Calculated properties

compound, system, method, remark, ΔE for removal of neutral O to infinity (all atoms frozen) [eV]
"fluorinated α-Al2O3(1-102) (terminal F 8.2 nm⁻², bridging F 8.2 nm⁻²)", "recoil ejection of O from the surface, PKA: O with 4 O–Al bonds to the surface, depth from topmost atom: 2.41 Å, direction: outward normal, cell: 1.22 nm², temperature: 0 K", HSE06 on r²SCAN geometries, not checked against measurements, 10.01